We ran r2SCAN on the (0001) face of Mg$_{2}$Nb$_{3}$AlB$_{12}$ [P6/mmm] and found that its γ$_{surf}$ is 1.57 J m-2.
When BaLaGaO$_{4}$ [P2$_{1}$2$_{1}$2$_{1}$] (temperature: 300) is calculated with HSE06, the largest principal value of the lattice thermal conductivity tensor at 300 K (HSE06) is 1.84 W m-1 K-1, the average isotopically pure lattice thermal conductivity at 300 K (BTE, HSE06) is 1.78 W m-1 K-1, the HSE06-BTE ratio of four-phonon to total scattering for heat-conducting modes at T = 300 K is 8.2 %, the phonon mean free path at 50% cumulative lattice thermal conductivity at 300 K (BTE, HSE06) is 19.4 nm, the lattice thermal conductivity along the a axis at 300 K from the Boltzmann transport equation with HSE06 is 1.70 W m-1 K-1 and the κ$_{lat}$ along the b axis at 300 K from the phonon Boltzmann equation in HSE06 is 1.84 W m-1 K-1.
When Hf2O3Se [P21] is calculated with HSE06, on the structure from r2SCAN+rVV10, the high-frequency dielectric constant (HSE06) is 5.55.
When LiIn$_{2}$N$_{2}$ [R-3m] is calculated with r2SCAN+rVV10, the density is 5.85 g/cm3 and the crystal binding energy relative to isolated atoms is 3.34 eV atom⁻¹.
We ran r2SCAN, at 300 K with vibrations on zircon-type ScAsO4 [I41/amd] and found that its equilibrium volume at 300 K (r2SCAN + phonons) is 11.64 Å^3/atom.
When the (010) face of HgS [Pnma] is calculated with r2SCAN, the γ$_{surf}$ is 0.10 J m-2.
We ran r2SCAN on CuAu-ordered GaAlN$_{2}$ [P-4m2] (temperature: 300) and found that its c-axis phonon thermal conductivity κ$_{ph}$ at T = 300 K (Boltzmann transport equation, r²SCAN meta-GGA) is 118.58 W m-1 K-1.
When Ca$_{2}$Mg(CO$_{3}$)$_{3}$ [Cc] is calculated with DD-r2SCANH, the calculated electronic band gap is 9.67 eV.
We ran r2SCAN on ReSi [P-6m2] and found that its modulus of rigidity (G) is 146 GPa and its elastic modulus is 367 GPa.
When the (100) face of Ba$_{4}$ZnGaN$_{4}$ [I4$_{1}$/amd] is calculated with r2SCAN+rVV10, the γ$_{surf}$ is 0.51 J m-2.
We ran r2SCAN+rVV10 on the (110) face of TmS$_{2}$ [P4/nmm] and found that its WF is 4.13 eV.
We ran r2SCAN on Ta$_{6}$Nb$_{4}$O$_{7}$ [I4/mmm] and found that its incompressibility is 252 GPa.